According to GGA-PBEsol, monoclinic Cd$_{2}$Ge$_{3}$O$_{8}$ [C2/m] (remark: without LO-TO splitting) has a highest optical phonon frequency at Γ of 702 1/cm.

According to CHGNet 0.3.0 (machine-learned potential), trigonal MgCd$_{2}$F$_{6}$ [P$\bar{3}$1m] (remark: without LO-TO splitting) has a highest optical phonon frequency at Γ of 430 1/cm.